DFT results

1. a-Al0.8Sr0.2O1.4/GaN heterojunction: DFT (r2SCAN) (remark: a learned potential made the glass) dielectric film density 3.07 g/cc, gate dielectric optical permittivity ε_opt 2.59
2. amorphous P0.5Y0.5O1.45N0.36 on 4H-SiC: DFT (r2SCAN) (remark: a learned potential made the glass) dielectric film density 3.73 g/cc, gate dielectric optical permittivity ε_opt 3.14
3. amorphous InYO3 on 4H-SiC: DFT (r2SCAN) (remark: a learned potential made the glass) dielectric film density 5.75 g/cc, gate dielectric optical permittivity ε_opt 3.98
4. a-Mg0.8Tb0.2O1.1/4H-SiC heterojunction: DFT (r2SCAN) (remark: a learned potential made the glass) dielectric film density 4.43 g/cc, gate dielectric optical permittivity ε_opt 3.20
5. amorphous AlTaO4 on GaN: DFT (r2SCAN) (remark: a learned potential made the glass) dielectric film density 5.26 g/cc, gate dielectric optical permittivity ε_opt 3.22
6. amorphous MgZrO3 on 4H-SiC: DFT (r2SCAN) (remark: a learned potential made the glass) dielectric film density 4.39 g/cc, gate dielectric optical permittivity ε_opt 3.79
7. a-YO1.29N0.14/4H-SiC heterojunction: DFT (r2SCAN) (remark: a learned potential made the glass) dielectric film density 4.94 g/cc, gate dielectric optical permittivity ε_opt 4.06
8. a-Al0.6Zr0.4O1.7/GaN heterojunction: DFT (r2SCAN) (remark: a learned potential made the glass) dielectric film density 4.01 g/cc, gate dielectric optical permittivity ε_opt 3.43
9. a-Al0.7Er0.3O1.5/4H-SiC heterojunction: DFT (r2SCAN) (remark: a learned potential made the glass) dielectric film density 4.93 g/cc, gate dielectric optical permittivity ε_opt 2.98
10. a-NbO1.82N0.45/4H-SiC heterojunction: DFT (r2SCAN) (remark: a learned potential made the glass) dielectric film density 3.92 g/cc, gate dielectric optical permittivity ε_opt 4.89
11. a-Ba0.8Zr0.2O1.2/GaN heterojunction: DFT (r2SCAN) (remark: a learned potential made the glass) dielectric film density 5.00 g/cc, gate dielectric optical permittivity ε_opt 3.48
12. a-Ga0.8Y0.2O1.5/GaN heterojunction: DFT (r2SCAN) (remark: a learned potential made the glass) dielectric film density 5.03 g/cc, gate dielectric optical permittivity ε_opt 3.45
13. amorphous Ga0.7Hf0.3O1.65 on 4H-SiC: DFT (r2SCAN) (remark: a learned potential made the glass) dielectric film density 6.27 g/cc, gate dielectric optical permittivity ε_opt 3.54
14. a-CaHfO3/GaN heterojunction: DFT (r2SCAN) (remark: a learned potential made the glass) dielectric film density 5.96 g/cc, gate dielectric optical permittivity ε_opt 3.48
15. a-Hf0.7Ca0.3O1.7/GaN heterojunction: DFT (r2SCAN) (remark: a learned potential made the glass) dielectric film density 7.23 g/cc, gate dielectric optical permittivity ε_opt 3.72
16. a-Si2Ta2O9/4H-SiC heterojunction: DFT (r2SCAN) (remark: a learned potential made the glass) dielectric film density 4.57 g/cc, gate dielectric optical permittivity ε_opt 2.94